First-principles data

Ag6AsPS8 [Pm]
functional: hybrid DFT (HSE06)
cell volume per atom: 22.5 A^3/atom

ScMnPb [P63/mmc]
functional: DFT-PBEsol
cell volume per atom: 19.1 A^3/atom